Computed values

tetragonal lead titanate [P4mm], substitutional Au on the Ti site; HSE06; shortest Au–O bond length, q = -3: 1.98 Å; Au off-site displacement, q = -3: 1.04 Å
ceria (CeO2) [Fm-3m], interstitial Au; HSE06 (remark: this charge state isn't settled); shortest Au–O bond length, q = -1: 2.45 Å
rhombohedral LaAlO3 [R-3c], interstitial Au; HSE06; shortest Au–O bond length, q = +3: 1.95 Å; shortest Au–O bond length, q = +2: 2.06 Å; shortest Au–O bond length, q = +1: 1.99 Å